formula	space group	case	functional	remark	result
CaGe2O5	Pbam	Ge on Ca's site	r2SCAN with HSE06 band edges	-	0–0 transition energy for hole capture starting from charge state 0 2.66 eV; lattice relaxation energy for hole capture by the 0 charge state 1.16 eV; ⟨ħω⟩ (h⁺ capture, initial q = 0) 54 meV; lower-bound Huang-Rhys factor for capture of a hole by the defect with charge 0 21.5; classical NMP hole-capture barrier (initial charge state 0) 0.49 eV; peak emission energy E_em for hole capture at charge 0 (if radiative) 1.50 eV
2H-MoS2	P63/mmc	Bi on S's site	r2SCAN+rVV10 with HSE06 band edges	-	ZPL position for electron capture by a center of charge 0 1.15 eV; d_FC (electron capture, initial charge state 0) 0.07 eV; emission maximum assuming radiative electron capture by a center of charge 0 1.08 eV; emission linewidth at 300 K for electron capture by the 0 charge state 0.14 eV
Zn3Mo2O9	P21/m	Mo-on-Zn antisite, site 2e at 0.35 0.25 0.2	r2SCAN with HSE06 band edges	further charges may be stable	0–0 transition energy for hole capture starting from charge state +1 2.35 eV; lattice relaxation energy for hole capture by the +1 charge state 1.00 eV; ⟨ħω⟩ (h⁺ capture, initial q = +1) 71 meV; lower-bound Huang-Rhys factor for capture of a hole by the defect with charge +1 14.1; classical NMP hole-capture barrier (initial charge state +1) 0.46 eV; peak emission energy E_em for hole capture at charge +1 (if radiative) 1.35 eV
ilmenite LiNbO3	-	interstitial Li	r2SCAN with HSE06 band edges	further charges may be stable	0–0 transition energy for hole capture starting from charge state 0 4.59 eV; lattice relaxation energy for hole capture by the 0 charge state 1.08 eV; peak emission energy E_em for hole capture at charge 0 (if radiative) 3.51 eV; emission linewidth at 300 K for hole capture by the 0 charge state 0.67 eV